moissanite-6H (SiC), temperature: 300, carriers: electrons, doping: 19
functional: r2SCAN's bands with HSE06's correction to the gap (without spin-orbit coupling)
theoretical band gap of the bands used: 2.92 eV

Ga35CrN36 in Cm, (100) surface
functional: DFT (r2SCAN)
surface energy: 1.78 J/m²

orthorhombic Ge1 O16 Sn7 in Immm, Cr substituting for Sn (Cr$_\text{Sn}$)
functional: r2SCAN, against HSE06's band edges
defect's donor level, below the conduction-band bottom: 1.73 eV
defect's acceptor level, above the valence-band top: 2.26 eV
defect's deepest level, from the nearer band edge: 1.10 eV

CaB4 in P4/mbm
functional: DFT (LDA)
volume: 10.0 Å³ per atom